First-principles data

formula  symmetry  system  theory  remark  classical capture barrier from the configuration-coordinate curves (hole capture at charge -2) [eV]
IGZO (InGaZnO4)  #10  oxygen-aluminum pair (O_i–Al_Ga), with its cations ordered, net spin 1 μB at charge -1 and 0 μB at charge -2, in a metastable form at charge -2  r²SCAN  one charge is never the lowest (negative U); the pair isn't bound at some charges; one vibration describes it poorly; from an extrapolated curve; such barriers missed their lab check, and real ones can be far lower  0.23